Task: estimate the PET-OMat-S (machine-learned potential) result for ordered Na0.5Li0.5BaSb [P-62m, No. 189].
Answer: volume 34 Å^3/atom

Q: What does PET-OMAD-S+D3(BJ) (machine-learned potential) give for LaYGeI2 [R3m, No. 160]?
A: The volume is 31 Å^3/atom.

Task: estimate the PET-MAD-S 1.6 (machine-learned potential) result for intermetallic La5Pb3 [P63/mcm, No. 193] (+2.4% biaxial strain in the (0001) plane).
Answer: volume 36 Å^3/atom

Q: What does PBEsol give for intermetallic IrPt [P-3m1, No. 164]?
A: The volume is 15 Å^3/atom.